Computed values

Crystal  Functional  Remark  Result
Mo_W with an adjacent Se vacancy in freestanding single-layer 2H-WSe2  r2SCAN+rVV10  a lower bound, as the guest's own compounds aren't counted; not checked against measurements  E^f(q = 0) at the W-rich limit, Mo chemical potential set by bulk bcc Mo 1.68 eV; E^f(q = 0) at the Se-rich limit, Mo chemical potential set by bulk bcc Mo 0.87 eV
Au-for-Mo substitution in a freestanding 2H-phase MoS2 monolayer  r2SCAN+rVV10  a lower bound, as the guest's own compounds aren't counted; not checked against measurements  E_form of the neutral defect, Mo-rich, Au reference: fcc bulk 7.09 eV; E_form of the neutral defect, S-rich, Au reference: fcc bulk 4.32 eV
Ga_Ge in free-standing puckered monolayer GeS  hybrid DFT (HSE06)  a lower bound, as the guest's own compounds aren't counted; not checked against measurements  ΔH_f(q = 0), Ge-rich, Ga referenced to its elemental solid 0.10 eV; ΔH_f(q = 0), S-rich, Ga referenced to its elemental solid -0.34 eV
I-for-S substitution in a freestanding 2H-phase WS2 monolayer  r2SCAN+rVV10  a lower bound, as the guest's own compounds aren't counted; not checked against measurements  ΔH_f(q = 0), W-rich, I referenced to its elemental solid 1.63 eV; ΔH_f(q = 0), S-rich, I referenced to its elemental solid 2.90 eV
a vacancy of P beside a vacancy of P in the same plane in free-standing monolayer phosphorene  rev-vdW-DF2  depends on the cell's size; not checked against measurements  formation energy when neutral (from black P) 1.25 eV; formation energy when neutral (with P from the monolayer itself) 1.46 eV
Sb on S's site in free-standing monolayer 1T-HfS2  rev-vdW-DF2  a lower bound, as the guest's own compounds aren't counted; not checked against measurements  ΔH_f(q = 0), Hf-rich, Sb referenced to its elemental solid 0.99 eV; ΔH_f(q = 0), S-rich, Sb referenced to its elemental solid 3.35 eV
substitutional W on the B site (W_B) in freestanding monolayer h-BN  hybrid DFT (HSE06)  depends on the cell's size; a lower bound, as the guest's own compounds aren't counted; not checked against measurements  E^f(q = 0) at the B-rich limit, W chemical potential set by bulk bcc W 7.85 eV; E^f(q = 0) at the N-rich limit, W chemical potential set by bulk bcc W 5.18 eV
Ta on Mo's site in free-standing monolayer 2H-MoSe2  hybrid DFT (HSE06)  a lower bound, as the guest's own compounds aren't counted; not checked against measurements  E^f(q = 0) at the Mo-rich limit, Ta chemical potential set by bulk bcc Ta -0.33 eV; E^f(q = 0) at the Se-rich limit, Ta chemical potential set by bulk bcc Ta -2.64 eV
Mo substitutional at the Pt site of freestanding single-layer 1T-PtSe2  r2SCAN+rVV10  a lower bound, as the guest's own compounds aren't counted; not checked against measurements  E^f(q = 0) at the Pt-rich limit, Mo chemical potential set by bulk bcc Mo 0.62 eV; E^f(q = 0) at the Se-rich limit, Mo chemical potential set by bulk bcc Mo -0.44 eV
a vacancy of Se in free-standing monolayer GeSe (puckered)  r2SCAN+rVV10  not checked against measurements  neutral defect formation energy relative to bulk Se 1.94 eV; formation energy at q = 0 under germanium-rich conditions 1.77 eV; formation energy at q = 0 under selenium-rich conditions 1.94 eV
Cd on Sn's site in free-standing monolayer 1T-SnS2  rev-vdW-DF2  a lower bound, as the guest's own compounds aren't counted; not checked against measurements  defect formation energy in the neutral charge state, Sn-rich limit, hcp Cd reference 1.77 eV; defect formation energy in the neutral charge state, S-rich limit, hcp Cd reference 0.66 eV
O2_Te defect in free-standing single-layer 2H-MoTe2  r2SCAN+rVV10  a lower bound, as the guest's own compounds aren't counted; not checked against measurements  E_form of the neutral defect, Mo-rich, O reference: O2 gas -2.99 eV; E_form of the neutral defect, Te-rich, O reference: O2 gas -2.66 eV
adatom of H on the Se face on free-standing monolayer MoSSe (Janus 2H)  rev-vdW-DF2  the same atoms are lower as another defect; not checked against measurements  zero-charge defect formation energy, H2 gas reservoir 1.80 eV